{"compound": "zinc metagermanate ilmenite(101̄1) slab", "system": "t_film = 12.4 Å", "method": "DFT-HSE06", "average nearest-neighbor distance ⟨dNN⟩ [angstrom]": 1.840, "separation of the film's two opposite outermost atomic planes [angstrom]": 12.12, "separation of the closest pair of atoms [angstrom]": 1.709}
{"compound": "MnRu₅Al₄(110) slab", "space_group": "P4/mmm", "system": "t_film = 6.3 Å", "method": "DFT-PBEsol", "average nearest-neighbor distance ⟨dNN⟩ [angstrom]": 2.524, "separation of the film's two opposite outermost atomic planes [angstrom]": 4.314, "separation of the closest pair of atoms [angstrom]": 2.459}
{"compound": "MoNi₅(100) slab", "space_group": "Cmmm", "system": "t_film = 7.1 Å", "method": "DFT-r2SCAN", "average nearest-neighbor distance ⟨dNN⟩ [angstrom]": 2.410, "separation of the film's two opposite outermost atomic planes [angstrom]": 5.407, "separation of the closest pair of atoms [angstrom]": 2.390}
{"compound": "Zr₃SnN(100) slab", "space_group": "Cmcm", "system": "t_film = 6.9 Å", "method": "DFT-r2SCAN", "average nearest-neighbor distance ⟨dNN⟩ [angstrom]": 2.344, "separation of the film's two opposite outermost atomic planes [angstrom]": 5.771, "separation of the closest pair of atoms [angstrom]": 2.133}
{"compound": "Ta₂Nb₂CrN₅(110) slab", "space_group": "I4mm", "system": "t_film = 4.3 Å", "method": "DFT-r2SCAN", "remark": "not the ground state", "average nearest-neighbor distance ⟨dNN⟩ [angstrom]": 2.135, "separation of the film's two opposite outermost atomic planes [angstrom]": 2.675, "separation of the closest pair of atoms [angstrom]": 2.094}
{"compound": "Sc₅AuAl₄(110) slab", "space_group": "P4/mmm", "system": "t_film = 9.5 Å", "method": "DFT-r2SCAN", "average nearest-neighbor distance ⟨dNN⟩ [angstrom]": 2.885, "separation of the film's two opposite outermost atomic planes [angstrom]": 7.728, "separation of the closest pair of atoms [angstrom]": 2.791}
{"compound": "Zr₂AlSi₂(010) slab", "space_group": "C2/c", "system": "t_film = 10.4 Å", "method": "DFT-r2SCAN", "average nearest-neighbor distance ⟨dNN⟩ [angstrom]": 2.569, "separation of the film's two opposite outermost atomic planes [angstrom]": 9.194, "separation of the closest pair of atoms [angstrom]": 2.386}
{"compound": "TaSn₂(101) slab", "space_group": "I4/mcm", "system": "t_film = 4.3 Å", "method": "DFT-r2SCAN", "remark": "doubtful: the cells may differ in a second way, such as a distortion that only some of them made, so their differences needn't come from the stated change", "average nearest-neighbor distance ⟨dNN⟩ [angstrom]": 2.706, "separation of the film's two opposite outermost atomic planes [angstrom]": 2.633, "separation of the closest pair of atoms [angstrom]": 2.554}
{"compound": "Mg₄La₂PtAg(010) slab", "space_group": "Amm2", "system": "t_film = 11.0 Å", "method": "DFT-r2SCAN", "average nearest-neighbor distance ⟨dNN⟩ [angstrom]": 2.809, "separation of the film's two opposite outermost atomic planes [angstrom]": 8.954, "separation of the closest pair of atoms [angstrom]": 2.653}
{"compound": "RuAl₂(001) slab", "space_group": "I4/mmm", "system": "t_film = 8.4 Å", "method": "DFT-r2SCAN", "average nearest-neighbor distance ⟨dNN⟩ [angstrom]": 2.573, "separation of the film's two opposite outermost atomic planes [angstrom]": 6.827, "separation of the closest pair of atoms [angstrom]": 2.568}
{"compound": "Pb3Sn2Se5", "space_group": "R-3m", "system": "(11-20) surface, 6.4 Å film", "method": "DFT-r2SCAN", "average nearest-neighbor distance ⟨dNN⟩ [angstrom]": 2.763, "separation of the film's two opposite outermost atomic planes [angstrom]": 4.272, "separation of the closest pair of atoms [angstrom]": 2.565}
{"compound": "hexagonal gadolinium oxide(0001) slab", "system": "t_film = 17.5 Å", "method": "DFT-PBEsol", "average nearest-neighbor distance ⟨dNN⟩ [angstrom]": 2.300, "separation of the film's two opposite outermost atomic planes [angstrom]": 15.85, "separation of the closest pair of atoms [angstrom]": 2.229}